First-principles data

| compound | system | theory | remark | mean ICOHP for I-Si pairs where the added I binds to 1 Si [eV] | ICOBI_avg (I–Si) for added I with 1 I–Si bonds |
|---|---|---|---|---|---|
| initially clean Si(100)-p(2×2) with buckled dimers after adsorption of 3.4 I atoms per nm² | surface unit cell of 1.18 nm² | r2SCAN+rVV10 | from a provisional projection | -5.49 | 0.96 |